First-principles data

According to r2SCAN+rVV10, TlAl₂Br₈ [C2/m] has a μ_Tl of 0.16 μ_B.